With LAK on r2SCAN geometries, we obtain for a Zn atom (bonded to 4 O; 3.61 Å from the defect) at interstitial H (charge +1; as a hydroxyl; nearest metals Zn at 2.5 Å, In at 2.6 Å, In at 2.6 Å, In at 2.7 Å and Ga at 2.9 Å) in low-density a-InGaZnO4 model with ρ = 5.53 g·cm⁻³ (remark: such values missed their lab check; a learned potential made the glass) a nuclear quadrupole coupling constant C_Q of ⁶⁷Zn of 21.2 MHz.